First-principles data

When Al substituting for Sc at the Σ3 (112)[1-10] symmetric tilt grain boundary in L1_2 Al3Sc (antisite atoms at a planar density of 1 per 1.64 nm²) is calculated with RPBE (remark: not checked against measurements), the segregation energy from a substitutional site in bulk Al3Sc (negative if bound) (most stable site) is -1.47 eV. When Mn_Al at the Al3Sc(111)/α-quartz SiO2(0001) coincidence interface with O-terminated SiO2 (solute coverage 1 atom per 0.87 nm², 3:4 coincidence cell, 30° rotation, SiO2 strained 1.7% and 1.7%) is calculated with GGA-PBEsol (remark: not checked against measurements; an idealized interface, with no sites tried inside the SiO2; the partner has distorted; a lower structure may exist), the segregation energy from a substitutional site in bulk Al3Sc (negative if bound) (most stable site) is -0.17 eV.